DFT results

TiV3O6 (R3, No. 146) by DFT (PBEsol) (remark: doubtful) -> bulk elastic modulus 243 GPa